[r2SCAN meta-GGA] tetragonal SrCoRhGe₂ (space group I4̄m2): bulk modulus = 79 GPa
[r2SCAN meta-GGA] monoclinic Ni₂Au₂Zn₃ (space group C2/m): bulk modulus = 148 GPa
[r2SCAN meta-GGA] orthorhombic LaMg₂Al (space group Cmcm): bulk modulus = 47 GPa
[r2SCAN meta-GGA] orthorhombic Y₂MgRh₂ (space group Immm): bulk modulus = 97 GPa
[r2SCAN+rVV10] tetragonal LiUO₂(PO₄)·4H₂O (space group P4/n): bulk modulus = 35 GPa
[r2SCAN meta-GGA] LaCu2GeSi (space group I4mm): bulk modulus = 107 GPa
[r2SCAN meta-GGA] hexagonal DyMn₆Ge₆ (space group P6/mmm): bulk modulus = 134 GPa
[r2SCAN meta-GGA] SrCaPd2Zn (space group Imm2): bulk modulus = 62 GPa
[r2SCAN meta-GGA] cubic BaSrMg₄ (space group F4̄3m): bulk modulus = 25 GPa
[r2SCAN meta-GGA] tetragonal Mn₂PtGa (space group P4/mmm): bulk modulus = 136 GPa
[r2SCAN meta-GGA] hexagonal Ca₃Sn (space group P6₃/mmc): bulk modulus = 32 GPa
[r2SCAN meta-GGA] Ca2Pd3Sb2 (space group C2/m): bulk modulus = 77 GPa